Calculated properties

According to r2SCAN+rVV10, Ag2OsBr6 [R-3] has a bulk modulus of 21 GPa.
At the PBEsol level, BaMg$_{4}$Si$_{3}$ [P4/mmm] shows a bulk modulus of 55 GPa.
At the r²SCAN level, SiTi$_{2}$ [P$\bar{6}$2m] shows a bulk modulus of 147 GPa.
At the r2SCAN+rVV10 level, ordered Ga$_{0.75}$Al$_{0.25}$Sb [P$\bar{4}$3m] shows a bulk modulus of 56 GPa.